At the rVV10 level, Na2AcYTe2S2 (P2/m, monoclinic) (remark: doubtful: it includes the strain energy of another functional's geometry) shows a formation enthalpy of -1.57 eV per atom.
According to r2SCAN, Cu2ZnSnSe2Te2 (Fmm2, orthorhombic) has a formation enthalpy of -0.35 eV per atom.
Measurements on La2Se3 (cubic, I-43d) find a formation enthalpy of -933 kJ/mol (298 K). According to r2SCAN+rVV10, lanthanum sesquiselenide (La2Se3) (P21/m, monoclinic) has a formation enthalpy of -2.27 eV per atom.
According to optB88-vdW, Mg2CdHg4S7 (R3m) (remark: doubtful: it includes the strain energy of another functional's geometry) has a formation enthalpy of -0.67 eV per atom.